Computed values

When the (100) tetragonal TbRu₂P₂ surface (I4/mmm) (6.0 Å slab) is calculated with r2SCAN meta-GGA, the net magnetization is 1.23 μ_B/atom.